DFT results

HSE06 gives Sc4SnN2S (space group P-6m2) an electronic density of states near the Fermi level (within about 0.4 eV) of 0.284 states/eV per atom. PBEsol gives a Pb atom occupying a Li lattice site (PbLi) (4-fold site) in rhombohedral lithium iridium oxide Li8IrO6 (space group R-3) (12.5% Pb) an electronic density of states near the Fermi level (within about 0.4 eV) of 0.010 states/eV per atom, a net magnetic moment of the simulation cell (spin only) of 0.000 μB and a maximum local spin moment of 0.000 μB. r²SCAN gives a neutral Ru-on-Sc antisite in ScNbRuRh (space group F-43m) (32-atom cell) an electronic density of states near the Fermi level (within about 0.4 eV) of 0.709 states/eV per atom. PBEsol predicts that a neutral Zr-site vacancy (VZr) (3-fold site) in monoclinic zirconium copper nitride Zr4CuN2 (space group P21/m) (28-atom cell) has an electronic density of states near the Fermi level (within about 0.4 eV) of 0.582 states/eV per atom. HSE06 gives Cu substituting for Au in Ba2Pd4AuGe3 (space group P-4m2) (1 in 4) an electronic density of states near the Fermi level (within about 0.4 eV) of 0.420 states/eV per atom. PBEsol predicts that a Sr atom occupying a Ba lattice site (SrBa) (site 1 of 2) in trigonal barium iron zinc oxide Ba3Fe2ZnO9 (space group P-3m1) (1 in 6) has an electronic density of states near the Fermi level (within about 0.4 eV) of 0.305 states/eV per atom, an electron spin polarization in an energy window around EF of -17.18 %, a net magnetic moment of the simulation cell (spin only) of 12.29 μB and a maximum local spin moment of 2.308 μB. PBEsol predicts that a neutral Pt vacancy in PtPdAgB (space group R3m) (28-atom cell) has an electronic density of states near the Fermi level (within about 0.4 eV) of 0.247 states/eV per atom. r2SCAN+rVV10 predicts that hexagonal yttrium silicide Y5Si3 (space group P63/mcm) has an electronic density of states near the Fermi level (within about 0.4 eV) of 0.560 states/eV per atom. r2SCAN+rVV10 gives a neutral Fe vacancy (4-fold site) in Fe5Al3B2 (space group P4/mbm) (40-atom cell) (remark: doubtful) an electronic density of states near the Fermi level (within about 0.4 eV) of 0.570 states/eV per atom, an electron spin polarization in an energy window around EF of -37.05 %, a net magnetic moment of the simulation cell (spin only) of 27.82 μB and a maximum local spin moment of 1.806 μB. HSE12 predicts that a P atom occupying an As lattice site (PAs) (3-fold site) in rhombohedral Te3As4 (space group R-3m) (1 in 16) (remark: doubtful) has an electronic density of states near the Fermi level (within about 0.4 eV) of 0.161 states/eV per atom. r²SCAN gives a Ca atom occupying a vanadium lattice site (Ca_V) in A15 V3Co (1 in 24) an electronic density of states near the Fermi level (within about 0.4 eV) of 0.882 states/eV per atom. PBEsol gives a Hf atom occupying a Sc lattice site (HfSc) in tetragonal ScRhAu2 intermetallic (space group P4/mmm) (1 in 8) an electronic density of states near the Fermi level (within about 0.4 eV) of 0.236 states/eV per atom. HSE12s predicts that a neutral Ti-site vacancy (VTi) in hexagonal titanium zinc nitride Ti3ZnN (space group P63/mmc) (30-atom cell) has an electronic density of states near the Fermi level (within about 0.4 eV) of 0.421 states/eV per atom. PBEsol gives a Rb atom occupying a Cs lattice site (Rb_Cs) in tetragonal Cs2VCl4Br2 (space group I4/mmm) (1 in 8) an electronic density of states near the Fermi level (within about 0.4 eV) of 0.451 states/eV per atom, an electron spin polarization in an energy window around EF of 99.16 %, a net magnetic moment of the simulation cell (spin only) of 4 μB and a maximum local spin moment of 0.977 μB. WC gives a neutral Ni vacancy in NiAg2CuO4 (space group P2/m) (32-atom cell) an electronic density of states near the Fermi level (within about 0.4 eV) of 0.607 states/eV per atom, a net magnetic moment of the simulation cell (spin only) of 0.005 μB and a maximum local spin moment of 0.001 μB. r²SCAN predicts that a neutral Ga interstitial (Ga_i) in tetragonal ordered LaGa0.5Al3.5 (space group P4mm) (30-atom cell) has an electronic density of states near the Fermi level (within about 0.4 eV) of 0.456 states/eV per atom. PBEsol predicts that a Se atom occupying a S lattice site (SeS) (4-fold site) in hexagonal tantalum nickel sulfide Ta9Ni2S6 (space group P-62m) (8.33% Se) has an electronic density of states near the Fermi level (within about 0.4 eV) of 0.471 states/eV per atom. MS2 predicts that orthorhombic ordered Hf1.5Ti1.5Si2 (space group Amm2) has an electronic density of states near the Fermi level (within about 0.4 eV) of 0.693 states/eV per atom. r²SCAN gives a Ga atom occupying a Hf lattice site (GaHf) in rock salt hafnium carbide (1 in 16) an electronic density of states near the Fermi level (within about 0.4 eV) of 0.193 states/eV per atom. AM05 gives an Al atom occupying a Pt lattice site (AlPt) (site 2 of 2) in trigonal RhPt4Cu7 intermetallic (space group P-3m1) (6.25% Al) an electronic density of states near the Fermi level (within about 0.4 eV) of 0.549 states/eV per atom. LDA gives a W atom occupying a Ta lattice site (WTa) (14-fold site) in tetragonal Ta3Cu2 intermetallic (space group I4/mmm) (6.67% W) an electronic density of states near the Fermi level (within about 0.4 eV) of 0.548 states/eV per atom. HSEsol gives orthorhombic strontium silver tin germanide Sr2Ag4SnGe3 (space group C222) an electronic density of states near the Fermi level (within about 0.4 eV) of 0.336 states/eV per atom. TM predicts that orthorhombic InBPAs (space group Pmm2) has an electronic density of states near the Fermi level (within about 0.4 eV) of 0.102 states/eV per atom. HSE06 gives a neutral Mo vacancy (site 1 of 2) in TaMo2ReSe8 (space group Pmm2) (24-atom cell) an electronic density of states near the Fermi level (within about 0.4 eV) of 0.199 states/eV per atom and a maximum local spin moment of 0.448 μB. rSCAN predicts that a neutral Ru-on-Ni antisite (12-fold site) in La6RuNi4Al3Sn (space group P-6m2) (30-atom cell) (remark: doubtful: the average over energy may be far from the value at the Fermi level itself, and can even change the other way) has an electronic density of states near the Fermi level (within about 0.4 eV) of 0.847 states/eV per atom. N12 predicts that Ti2AlN (space group P63/mmc) has an electronic density of states near the Fermi level (within about 0.4 eV) of 0.471 states/eV per atom. PBEsol gives tetragonal Nb4BSi (space group P4/mcc) an electronic density of states near the Fermi level (within about 0.4 eV) of 0.502 states/eV per atom. r2SCAN-L predicts that a Li atom occupying a Ru lattice site (LiRu) in orthorhombic ruthenium diboride (1 in 8) has an electronic density of states near the Fermi level (within about 0.4 eV) of 0.248 states/eV per atom. vdW-DF2 predicts that an As atom occupying a Sb lattice site (AsSb) in orthorhombic nickel tin antimonide Ni2SnSb (space group Pmmn) (1 in 8) has an electronic density of states near the Fermi level (within about 0.4 eV) of 0.500 states/eV per atom. HSE06 gives an In atom occupying a vanadium lattice site (In_V) in L12 VRh3 (1 in 8) an electronic density of states near the Fermi level (within about 0.4 eV) of 0.418 states/eV per atom. r²SCAN predicts that rhombohedral SrCaNiZn intermetallic (space group R3m) has an electronic density of states near the Fermi level (within about 0.4 eV) of 0.657 states/eV per atom. PBEsol gives a Fe atom occupying a Ti lattice site (FeTi) (site 1 of 2) in tetragonal hafnium titanium niobium nitride HfTi2NbN4 (space group P4mm) (1 in 8) an electronic density of states near the Fermi level (within about 0.4 eV) of 0.412 states/eV per atom, an electron spin polarization in an energy window around EF of -5.86 %, a net magnetic moment of the simulation cell (spin only) of 3.206 μB and a maximum local spin moment of 2.910 μB.